Calculated properties

Ni6WTi in P-6m2 | r2SCAN meta-GGA | volume-normalised absorption cross-section of a small spherical particle in water over 400–700 nm: 7.5 μm²/μm³ | volume-normalised absorption cross-section of a small spherical particle in water over 700–1350 nm: 2.4 μm²/μm³
ScTiCoNi in F-43m | r2SCAN meta-GGA | absorptive part of the interband relative permittivity at 0.5 eV: 45 | absorptive part of the interband relative permittivity at 0.75 eV: 25 | absorptive part of the interband relative permittivity at 1 eV: 20 | absorptive part of the interband relative permittivity at 1.25 eV: 20 | absorptive part of the interband relative permittivity at 1.5 eV: 23 | absorptive part of the interband relative permittivity at 2 eV: 17